Q: What does PBEsol on HSE06 geometries give for Fe on Ga's site next to Sn on Ga's site in wurtzite GaN in P63mc (charge +1, spin 5/2, about Cs symmetry, nucleus: Ga with 4 N at 1.94 to 1.95 Å, 3.19 Å from the atom with the most spin, mean of 2 alike)?
A: The CQ(⁶⁹Ga) is -2.82 MHz and the net unpaired spin inside the atomic Voronoi polyhedron is 0.014 electrons.